DFT results

## tetragonal Cs2PbHf2O6 in I4/mmm, tetragonal
DFT (r2SCAN) results
calculated energy band gap: 2.82 eV

## rhombohedral Cu7InAl6O14 in R-3, rhombohedral
hybrid DFT (HSE06) results
calculated energy band gap: 3.21 eV

## triclinic Al4O3(AsO4)2 in P-1, triclinic
hybrid DFT (HSE06) results
calculated energy band gap: 4.82 eV

## Gd16Si7O36(AsO4) in P1
hybrid DFT (HSE06) results
calculated energy band gap: 2.28 eV

## rhombohedral Ni6V2O9 in R-3, rhombohedral
hybrid DFT (HSE06) results
calculated energy band gap: 2.83 eV

## cubic Mg2RuH6 in Fm-3m, cubic
r2SCAN+rVV10 results
calculated energy band gap: 3.49 eV

## triclinic Cu19O20 in P-1, triclinic
r2SCAN+U+rVV10 results
calculated energy band gap: 0.00 eV

## orthorhombic LiAlC in Fddd, orthorhombic
DD-r2SCANH results
calculated energy band gap: 2.12 eV